Computed values

P1 Rh1 S1 [Pca2_1, no. 29] was studied in DFT-r2SCAN, where its number of electrons in occupied 4d states per Rh atom equals 8.1, its centroid of the occupied Rh 4d PDOS (E_VBM = 0) equals -2.62 eV, its number of electrons in occupied 3p states per P atom equals 3.2, its centroid of the occupied P 3p PDOS (E_VBM = 0) equals -3.75 eV, its number of electrons in occupied 3p states per S atom equals 4.4 and its centroid of the occupied S 3p PDOS (E_VBM = 0) equals -3.99 eV. As1 Ba1 Cu1 Se3 [P2_1/m, no. 11] was studied in r2SCAN+rVV10, where its electron DOS mass mde equals 0.65 m_0, its effective conduction band density of states (300 K) equals 1.3e+19 cm⁻³, its energy separation between the two lowest conduction bands equals 0.65 eV, its hole effective mass mp* equals 1.2 m_0, its effective hole mass for density of states calculations equals 3.6 m_0 and its Nv at 300 K equals 1.7e+20 cm⁻³. Within DFT-r2SCAN, As3 Ga3 Y10 [P-62m, no. 189] is found to have a partial DOS of Y 4d states at EF per eV and Y atom of 0.53, a partial DOS of Ga 4s states at EF per eV and Ga atom of 0.007, a partial DOS of Ga 4p states at EF per eV and Ga atom of 0.19, a partial DOS of As 4s states at EF per eV and As atom of 0.006 and a partial DOS of As 4p states at EF per eV and As atom of 0.045. Within DFT-r2SCAN, La2FeSn4 [Amm2] is found to have a Vzz(Fe) of -1.50 ×10²¹ V/m² and a quadrupole asymmetry parameter for iron of 0.25. C4 Hf5 O1 [C2/m, no. 12] was studied in DFT-r2SCAN, where its elastic stiffness constant C44 equals 183 GPa, its elastic stiffness constant C55 equals 188 GPa, its elastic stiffness constant C66 equals 186 GPa, its elastic stiffness constant C15 equals -2.9 GPa, its elastic stiffness constant C25 equals -9.7 GPa and its elastic stiffness constant C35 equals 16.4 GPa. Within DFT-r2SCAN, Au4 Ba2 In1 Zn3 [P-4m2, no. 115] is found to have an abs. cross section per particle volume (small sphere in water, 400–700 nm) of 21 μm²/μm³ and an abs. cross section per particle volume (small sphere in water, 700–1350 nm) of 4.8 μm²/μm³. Within r2SCAN+U, B2 Fe1 Ga1 O6 [R-3, no. 148] is found to have an average Fe Bader charge of 2.02 e, an average Ga Bader charge of 2.07 e, an average B Bader charge of 2.43 e and an average O Bader charge of -1.49 e. CoCd4Po5 [I-4] was studied in r2SCAN+rVV10 shifted to the HSE06 gap, where its n(0) equals 3.34, its high-frequency dielectric constant equals 11.1, its n at 589 nm equals 3.15, its long-wavelength Δn equals 0.008, its birefringence at 589 nm equals 0.019 and its direct absorption edge (α = 1 μm⁻¹) equals 0.76 eV. Br8 Ga2 K1 Na1 [R-3, no. 148] was studied in r2SCAN+rVV10 shifted to the HSE06 gap, where its ordinary-ray index of refraction at a wavelength of 589 nm equals 1.85 and its index of refraction along c at a wavelength of 589 nm equals 1.83. As1 Mn1 O8 Y2 [I-4m2, no. 119] was studied in r2SCAN+U, where its V/N equals 13.1 Å^3/atom. Ni2As2O7 [P1] was studied in r2SCAN+U shifted to the HSE06 gap, where its n(0) equals 1.87, its high-frequency dielectric constant equals 3.49, its n at 589 nm equals 1.90, its long-wavelength Δn equals 0.031, its birefringence at 589 nm equals 0.032 and its constringence equals 38. Within r2SCAN+rVV10, C17H15CuNO4 [P-1] is found to have a magnetization M of 0.00 Bohr magnetons per atom. Ag1 Al4 Au3 Ba2 [P-4m2, no. 115] was studied in DFT-r2SCAN, where its maximum ρλ over the transport axes equals 34.0 ×10⁻¹⁶ Ω m². MoO2(NO3)2 [P21/c] was studied in r2SCAN + spin-orbit coupling, where its spin-splitting energy ΔE (VB) equals 0.00 meV, its spin-splitting coefficient αVB equals 0.00 eV Å, its magnitude of the conduction-band spin splitting equals 0.00 meV and its conduction-band spin-splitting coefficient α equals 0.00 eV Å. Within DFT-r2SCAN, Ni2 Si1 Y5 [I4/mcm, no. 140] is found to have a Vzz(Ni) of -4.12 ×10²¹ V/m², a quadrupole asymmetry parameter for nickel of 0.55, a Ni quadrupolar coupling magnitude of 16.1 MHz, a Ni NQR frequency ν_NQR (highest line) of 8.47 MHz, a Vzz(Si) of -0.47 ×10²¹ V/m² and a quadrupole asymmetry parameter for silicon of 0.00. Ac1 Ca1 N4 Tc1 [P2_1/m, no. 11] was studied in DFT-HSE06, where its computed energy band gap equals 2.53 eV. Ir1 Sc1 Zn2 [I4/mmm, no. 139] was studied in DFT-r2SCAN, where its computed energy band gap equals 0.00 eV. Within r2SCAN+rVV10, Np1 Rb3 Se4 [P2/c, no. 13] is found to have an electron m* at 2° relative to the c axis of 1.8 m_0, a b-axis electron effective mass of 24 m_0 and an electron effective mass at 2° from the normal to the bc plane of 35 m_0. Within DFT-r2SCAN, Mg1 Ni10 P3 [Fm-3m, no. 225] is found to have a ħω_p of 2.35 eV, a Fermi-surface rms average of vF of 2.08 ×10⁵ m/s and a figure of merit ρ0λ of 20.6 ×10⁻¹⁶ Ω m². Within DFT-r2SCAN, Ag4 Ga2 In1 [Cmmm, no. 65] is found to have a maximum ρλ over the transport axes of 12.8 ×10⁻¹⁶ Ω m². I6 In1 K2 Rb3 [C2/m, no. 12] was studied in r2SCAN+rVV10, where its In quadrupolar coupling magnitude equals 7.90 MHz and its In NQR frequency ν_NQR (highest line) equals 1.32 MHz. SnS [P4/m] was studied in r2SCAN+rVV10, where its formation energy per atom equals -0.40 eV atom⁻¹. When SnS (Pnma) is measured, the formation enthalpy is -100 kJ/mol (298 K). Within r2SCAN+rVV10, La6 Se1 Si2 Te3 [C2/m, no. 12] is found to have a bandgap calculated with spin–orbit coupling (SOC) of 0.00 eV. La2IrIn [Cmcm] was studied in DFT-r2SCAN, where its average La Bader charge equals 1.31 e, its average Ir Bader charge equals -1.88 e and its average In Bader charge equals -0.75 e.